Simulation summary

* ZnNi4, film with its surfaces parallel to the (110) planes, ~12 Å thick ({210} of the parent cubic lattice), outermost Ni replaced by Cu: DFT-r2SCAN density of states N(E) averaged over approximately E_F ± 0.2 eV 0.819 states/eV per atom, spin polarization near E_F -57.04 %, max. atomic spin moment m_s 0.559 μ_B
* Sn7Y3(010) surface (No. 65), thickness t = 13.1 Å: DFT-PBEsol density of states N(E) averaged over approximately E_F ± 0.2 eV 0.668 states/eV per atom
* W3V4Ti2(10-11) surface (No. 164), thickness t = 10.2 Å: HSEsol density of states N(E) averaged over approximately E_F ± 0.2 eV 0.464 states/eV per atom, spin polarization near E_F -22.49 %, max. atomic spin moment m_s 2.366 μ_B
* Sn2InPdBa, film with its surfaces parallel to the (100) planes, around 10 Å in thickness, indices relative to the ordered structure's axes: DFT-r2SCAN density of states N(E) averaged over approximately E_F ± 0.2 eV 0.551 states/eV per atom
* Sn4Au5(001) surface (No. 87), thickness t = 8.1 Å: DFT-r2SCAN (remark: doubtful) density of states N(E) averaged over approximately E_F ± 0.2 eV 0.382 states/eV per atom
* Al2Rh2Sr (No. 129): v2-sregTM density of states N(E) averaged over approximately E_F ± 0.2 eV 0.440 states/eV per atom
* Ga2Ir2ScMg, film with its surfaces parallel to the (11-20) planes, about 9 Å thick, with indium in place of the outermost gallium: HISS (remark: doubtful) density of states N(E) averaged over approximately E_F ± 0.2 eV 0.258 states/eV per atom
* NiRuMo(010) surface (No. 11), thickness t = 4.2 Å: DFT-r2SCAN density of states N(E) averaged over approximately E_F ± 0.2 eV 1.135 states/eV per atom
* Ba2SrCa (F-43m): DFT-HSE06 density of states N(E) averaged over approximately E_F ± 0.2 eV 1.164 states/eV per atom
* Zr4HfCN4(010) surface (No. 44), thickness t = 4.6 Å: r2SCAN+SOC (remark: doubtful) density of states N(E) averaged over approximately E_F ± 0.2 eV 0.422 states/eV per atom
* ZnTaTi2(110) surface (No. 123), thickness t = 4.5 Å: BEEF-vdW density of states N(E) averaged over approximately E_F ± 0.2 eV 1.327 states/eV per atom
* Al4MoTi, film with its surfaces parallel to the (001) planes, approximately 12 Å in thickness, {001}-oriented in the parent tetragonal frame, nickel in place of the outermost titanium: DFT-r2SCAN density of states N(E) averaged over approximately E_F ± 0.2 eV 0.601 states/eV per atom